HSE06 ΔSCF on r2SCAN+rVV10 geometries run on hydroxylated (0001) surface of α-Al2O3 with a bridging OH density of 15.3 nm⁻², C atom (in a molecule with no bond to the surface; bonded to 2 H and 2 C; one of 2 alike) of intact adsorbed 3-hexyne, coverage 0.73 per nm² finished: EB(C 1s) (adsorbate-free surface E_vac = 0, calibrated to one experimental line) = 290.25 eV
PBEsol on HSE06 geometries run on 4H-SiC [P63mc, #186], pair made of F on the C site and vanadium on the Si site, 4H polytype, charge -1, spin 3/2, on the hexagonal site of Si and the quasi-cubic site of C, about Cs symmetry, nucleus: V with 1 F at 1.97 Å and 3 C at 2.04 to 2.13 Å, part of the defect and with the most spin (remark: transition-metal guests' couplings missed their lab check; the orbital term is left out, and may be large) finished: Fermi contact contribution to the ⁵¹V hyperfine coupling = -41.1 MHz, ⁵¹V anisotropic hyperfine coupling constant b (A∥ = A_iso + 2b) = 34.3 MHz
HSE06 ΔSCF on r2SCAN geometries run on cubic Sc2O3, Al_Sc-Zr_Sc complex, charge -1, on the Sc site with 6 O at 2.12 Å and the Sc site with 6 O at 2.08 to 2.16 Å, atom: O with 1 Al at 1.99 Å, 2 Sc at 2.12 to 2.18 Å and 1 Zr at 2.22 Å, 2.0 Å from the defect (remark: such values missed their lab check) finished: ΔEB(O 1s) relative to the perfect crystal = -0.20 eV
DFT (r2SCAN) run on NiSi2 [Fm-3m, #225], vacancy-mediated K diffusion, on Si's site, paired with a vacancy of Si (remark: not checked against measurements) finished: binding energy of the solute–vacancy pair (positive values mean binding) = 1.97 eV